{"formula": "fivefold-coordinated site on the α-AlF3 (01-12) surface", "case": "reaction Al(acac)2* + F* → Al vacancy + AlF(acac)2(g) at a top Al atom (originally bonded to 5 F), 1.92 nm² surface cell", "xc": "HSE06-D3(BJ)//r²SCAN+rVV10", "remark": "not checked against measurements; a state may be metastable", "desorption energy of the etch product [eV]": 4.86}